Calculated properties

Sn2LaKO6 in P4/mmm, no. 123, +1% [001] uniaxial strain; DFT-PBEsol; ⟨ε⊥⟩ -0.245 %
Hf2BaO5 in C2/m, no. 12, +2.25% [010] uniaxial strain; DFT-PBEsol; ⟨ε⊥⟩ -0.728 %
Bi4S3Te3 in R3m, no. 160, +1% [1-100] uniaxial strain; PBE+D3(BJ); ⟨ε⊥⟩ -0.333 %
Co2OTe in P3m1, no. 156, +1.2% [11-20] uniaxial strain; DFT-PBEsol; ⟨ε⊥⟩ -0.500 %
Pb3STe2 in I4/mmm, +2.4% uniaxial strain along [001]; DFT-PBEsol; ⟨ε⊥⟩ -0.173 %
Ti2CoMgO6 in R3, no. 146, +1.2% [1-100] uniaxial strain; DFT-PBE; ⟨ε⊥⟩ -0.392 %
Pb3C2Ge in P3m1, +3% uniaxial strain along [0001]; DFT-PBEsol; ⟨ε⊥⟩ -1.062 %
GeSiCSn in R3m, +2% uniaxial strain along [0001]; DFT-PBEsol; ⟨ε⊥⟩ -0.290 %
15R-SiC, -0.5% [0001] uniaxial strain; DFT-PBEsol; ⟨ε⊥⟩ 0.047 %
CuO in P42/mmc, -0.75% uniaxial strain along [001]; DFT-PBE; ⟨ε⊥⟩ 0.327 %
HfZrWC in P-6m2, -3% uniaxial strain along [0001]; DFT (r2SCAN); ⟨ε⊥⟩ 0.771 %
Mo7WN8 in P-6m2, no. 187, -2% [1-100] uniaxial strain; DFT-PBEsol; ⟨ε⊥⟩ 0.486 %
InScN2 in P4/mmm, no. 123, -3% [110] uniaxial strain; DFT-PBEsol; ⟨ε⊥⟩ 0.916 %
wurtzite GaP, +1.6% [11-20] uniaxial strain; DFT-PBEsol; ⟨ε⊥⟩ -0.349 %
Zr3HfO8 in P-4m2, no. 115, -1.6% [001] uniaxial strain; DFT-PBE; ⟨ε⊥⟩ 0.160 %
Zn2CdS3 in P3m1, no. 156, -3% [11-20] uniaxial strain; DFT-PBE; ⟨ε⊥⟩ 0.881 %
Mg4GeSiO8 in P3m1, -0.8% uniaxial strain along [0001]; DFT-PBEsol; ⟨ε⊥⟩ 0.214 %
α-Ga2O3, +1.2% [0001] uniaxial strain; DFT-PBE; ⟨ε⊥⟩ -0.258 %
In6As3SbP2 in P31m, -2% uniaxial strain along [0001]; DFT-PBEsol; ⟨ε⊥⟩ 0.464 %
CoRu in P3m1, no. 156, -0.8% [0001] uniaxial strain; DFT-PBEsol; ⟨ε⊥⟩ 0.190 %
ZrTa4C5 in R-3m, +0.8% uniaxial strain along [0001]; DFT (r2SCAN); ⟨ε⊥⟩ -0.214 %
Li7TaO6 in R3, +0.75% uniaxial strain along [1-100]; DFT-PBEsol; ⟨ε⊥⟩ -0.206 %
Ba2F2ClI in P4mm, no. 99, -1% [110] uniaxial strain; DFT-PBEsol; ⟨ε⊥⟩ 0.351 %
CuRh2O4 in Fd-3m, -1.5% uniaxial strain along [110]; DFT-PBEsol (remark: doubtful); ⟨ε⊥⟩ 0.605 %